Simulation summary

Within r²SCAN, interstitial H at the (211) TB in C11b-type WSi2 (lowest-energy interstitial site, one solute atom per 0.85 nm²) (remark: not checked against measurements) is found to have a segregation energy, E_seg, with the solute at an interstitial site in bulk WSi2 as reference (negative for attraction) of -0.81 eV.